DFT results

Compound	Case	Method	Remark	Segregation energy from substitutional solution in bulk iridium (negative when the solute is bound) [eV]
In at the Ir/TiN coincidence phase boundary with (111) planes facing each other and Ti-terminated TiN	substituting on the most compressed Ir site, one solute atom per 1.02 nm², matched at 16:13 surface cells, rotated by 13.9°, TiN strained by 0.8% and 0.8%	r²SCAN	not checked against measurements; an idealized interface, with no sites tried inside the TiN	0.04